compound, symmetry, case, method, remark, isotropic ²⁷Al hyperfine coupling a [MHz], axial ²⁷Al hyperfine coupling b (A∥ = a + 2b) [MHz]
wurtzite AlN, P63mc, "K on Al's site, charge -1, spin 1/2, about Cs symmetry, nucleus: Al with 4 N at 1.88 to 1.90 Å, 3.2 Å from the atom with the most spin, mean of 2 alike", PBEsol on HSE06 geometries, the isotropic part lacks core polarization, 0.96, 0.44
α-Al2O3, -, "N_O-Mg_Al complex, charge +3, spin 1/2, about C1 symmetry, nucleus: Al with 5 O at 1.73 to 1.92 Å, 2.34 Å from the atom with the most spin", hybrid DFT (HSE06), the isotropic part lacks core polarization, -3.32, 1.13